{"compound": "Ti2B", "space_group": "Fd-3m", "method": "DFT (PBEsol)", "density of states within about 0.4 eV of the Fermi level [states/eV per atom]": 0.872}